Calculated properties

We ran r²SCAN on Sr2MoW3S12 (space group C2) and found that its mixing energy relative to SrW₂S₆ and SrMo₂S₆ in the C2/m structure is -1.082 meV/atom.

When Sr2Mo3WS12 (space group C2) is calculated with mBEEF (remark: doubtful: it includes the strain energy of another functional's geometry), the mixing energy relative to SrW₂S₆ and SrMo₂S₆ in the C2/m structure is -1.638 meV/atom.